First-principles data

Zn2ScGa3O8 in R-3m, no. 166 by HSEsol (remark: doubtful: it includes the strain energy of another functional's geometry) => formation energy referenced to the Fd-3m phases of ZnGa2O4 and ZnSc2O4 24.43 meV per atom
AlInGa6Sb6As2 in Imm2, no. 44 by DFT-PBE => volume per atom 29 Å³/atom
β-tin-type InSb in I-4m2, Hg substituting for In, under -1% of biaxial strain in the (001) plane, 25% Hg by DFT-PBEsol => DOS near EF (about ±0.4 eV) 0.425 states/eV per atom
NaSnP in P63mc, no. 186, neutral tin antisite on the sodium site (Sn_Na), pure-element reservoirs, 24-atom supercell by MACE-MPA-0 (machine-learned potential) => formation energy 1.2 eV
RuNiGe4 (11-20) in R-3m, no. 166, slab thickness = 6.1 Å by DFT-PBEsol => surface energy γ 1.1 J/m²
Sn4Se3S5 in Cm, no. 8, isolated sheet, 2-layer slab by PBE+D3 (remark: doubtful) => EA 5.3 eV
TiNbCo4 in F-43m, no. 216, tungsten substituting for niobium (W_Nb), 1 in every 4 substituted by WC (remark: doubtful) => total spin magnetic moment of the cell 5.671 Bohr magnetons
CuAgIn2S4 in Ama2, no. 40 by SevenNet-0+D3(BJ) (machine-learned potential) => transverse elastic wave velocity in the polycrystal 1.530 km/s, θD from elastic constants 182.6 K
wurtzite GaP (11-20), slab thickness = 11.6 Å by PBEsol+D3(BJ) (remark: doubtful: it includes the strain energy of another functional's geometry) => surface energy γ 1.1 J/m² [observed: GaP (F-43m): surface energy 2 J/m² (single crystal, (111) face, indentation bend fracture)]
ZrWCB in R3m, no. 160, neutral interstitial tungsten (W_i), 28 atoms/cell by DFT-PBE => DOS near EF (about ±0.4 eV) 0.337 states/eV per atom
AlIn in P4/mmm by DFT-PBEsol => volume per atom 21 Å³/atom
In4P2AsSb in Pmm2, no. 25 by DFT-r2SCAN (remark: doubtful: it includes the strain energy of another functional's geometry) => E_f -0.3 eV atom⁻¹
Au5Sn in R32, no. 155 by TPSS (remark: doubtful) => DOS near EF (about ±0.4 eV) 0.256 states/eV per atom
Mg4SiGe (101) in P4/mmm, no. 123, slab thickness = 10.9 Å by DFT (LDA) => surface energy γ 0.7 J/m²
ZB InP, lead substituting for indium (Pb_In), 1 in every 27 substituted by DFT-PBEsol => a-axis length 5.898 Å, mean dopant–neighbour distance over the 4 closest atoms 2.664 Å, volume change per atom 1.006 %
Ta4Nb4CP7 in Imm2 by PET-OMat-S (machine-learned potential) => arithmetic mean of the Voigt and Reuss shear moduli 109.9 GPa, VRH Young's modulus 277.6 GPa, highest phonon frequency at q = 0 for the cell used in the calculation 436.9 cm^-1, formation energy referenced to the Pmm2 phases of TaNbP2 and TaNbC2 52.14 meV per atom
Hf2TaNbC4 in P4/mmm, no. 123 by DFT-PBE => calculated E_gap 0.0 eV
MgMnN2 in I-42d, no. 122 by RPBE (remark: doubtful: it includes the strain energy of another functional's geometry) => E_f -0.4 eV atom⁻¹
Hg2Zn3S5 (11-20) in R3m, no. 160, slab thickness = 7.8 Å by HSEsol => calculated minimum vertical band gap 2.404 eV
TaNbC2 in R-3m, no. 166 by PET-OMAD-S (machine-learned potential) => volume per atom 11 Å³/atom
WMoS4 in P-6m2, Cr substituting for W, 1 in 4 by r2SCAN+D3(BJ) (remark: doubtful) => a-axis length 3.156 Å, c 12.32 Å, mean dopant–neighbour distance over the 6 closest atoms 2.330 Å, volume change per atom -1.144 %
K2As2SnS6 in P-3, no. 147, magnesium substituting for arsenic (Mg_As), 1 in every 6 substituted by PET-OMat-S (machine-learned potential) => substitution energy -0.7 eV
orthorhombic GeSe, isolated sheet, 3-layer slab by rev-vdW-DF2 (remark: doubtful) => energy of cleavage 0.5 J/m²
K3B2Ta2NbO12 in Amm2 by B3LYP => calculated E_gap 4.1 eV
GdLi (110) in Pm-3m, no. 221, slab thickness = 5.2 Å by DFT-PBEsol => maximum site-projected spin moment 6.938 Bohr magnetons
SiGe in P63mc, no. 186, lead substituting for germanium (Pb_Ge) (site 1 of 2), 1 in every 16 substituted by DFT-PBEsol => substitution energy 1.3 eV
Nb2AsP (010) in Imm2, no. 44, slab thickness = 6.8 Å by DFT-PBE => work function Φ 4.6 eV
Al4AsP3 in Pm, no. 6 by PET-OMAD-S (machine-learned potential) => polycrystalline P-wave velocity 6.663 km/s, transverse elastic wave velocity in the polycrystal 3.637 km/s, θD from elastic constants 433.2 K
Hg3S2Te in P3m1 by DFT-r2SCAN => E_f -0.2 eV atom⁻¹
TiO2(B) in C2/m, (100) surface, 5.8 Å film by DFT-PBEsol => surface energy γ 0.5 J/m² [observed: TiO2 (rutile, P42/mnm): mean surface energy 2.2 J/m² (anhydrous surface)]
GaTe, isolated sheet by DFT-PBE => IP 5.1 eV
HfSnS3O in Cm, no. 8 by DFT-r2SCAN => volume per atom 21 Å³/atom